DFT results

crystal & case & theory & remark & Arrhenius activation energy of the reaction from the adsorbed state at 250 °C [eV] & lg(k/s⁻¹) for the reaction starting from the adsorbed state, 250 °C & log10 k$_{r}$ (reverse reaction, k$_{r}$ in s⁻¹) at 250 °C & log10 of the one-way (forward) rate per site in s⁻¹ at 250 °C, with no reverse reaction \\
\hline
($\bar{1}$11) facet of monoclinic HfO$_{2}$ bearing 2.3 terminal and 6.9 bridging chlorine atoms per square nanometer & reaction Cl* + MoO2Cl2 → MoO2Cl3* (bound by one of its O in the place of that Cl), 10 Pa gas pressure, 1.31 nm² cell & transition-state theory on optB88-vdW//r²SCAN+rVV10 & r2SCAN+rVV10 missed its lab check on sticking probabilities; includes the strain of a crowded layer & 0.66 & 5.1 & 6.0 & -3.3 \\